First-principles data

[r²SCAN] Ag2BiF6 [C2/m]: hole mass (at 10° from c) = 3.0 m_e, hole mass (at 10° from the normal to the bc plane) = 4.8 m_e, hole mass (along b) = 17 m_e
[r²SCAN] Ni2PtGa [P4/mmm]: resistivity times mean free path along worst axis = 16.0 ×10⁻¹⁶ Ω m², spin polarisation of current = 6 %
[r²SCAN] VW4Ir5 [P4/mmm]: formation energy = -0.3 eV per atom
[r²SCAN] Y5Ga4 [C2/m]: elastic constant (C11) = 100 GPa, elastic constant (C12) = 50.1 GPa, elastic constant (C13) = 34.3 GPa, elastic constant (C22) = 114 GPa, elastic constant (C23) = 47.4 GPa, elastic constant (C33) = 113 GPa
[r²SCAN] Sc6Bi2As [P-62m]: states at the Fermi level per eV per atom of its element (Sc 3d) = 0.68, states at the Fermi level per eV per atom of its element (Bi 6s) = 0.012, states at the Fermi level per eV per atom of its element (Bi 6p) = 0.087, states at the Fermi level per eV per atom of its element (As 4s) = 0.012, states at the Fermi level per eV per atom of its element (As 4p) = 0.040
[r²SCAN shifted to the HSE06 gap] CaAg(SeO3)2 [C2/c]: refractive index at 589 nm (nearly perpendicular to the bc plane) = 2.50, refractive index at 589 nm (at 7° from b) = 1.92, refractive index at 589 nm (at 10° from c) = 2.27
[r²SCAN] Sc6BBi2 [Fm-3m]: electrons per atom (filled shells, Bi 6p) = 3.9, band centre from the Fermi level (filled shells, Bi 6p) = -3.50 eV
[r²SCAN+rVV10] Cs2TlBaBr5 [Cmc21]: volume = 42 Å³ per atom
[r²SCAN+rVV10] TaOF3 [P42/mnm]: distance to the next valence band = 0.00 eV
[r²SCAN] Mg2Hf3Ag2 [Cmmm]: absorption of a small sphere in water (400 to 700 nm) = 14 μm²/μm³, absorption of a small sphere in water (700 to 1350 nm) = 4.2 μm²/μm³
[r²SCAN] beta-OsP4 [P-1]: mean electron effective mass = 0.63 electron masses
[r²SCAN+rVV10] BaPdAgSb2 [P4/nmm]: volume = 26 Å³ per atom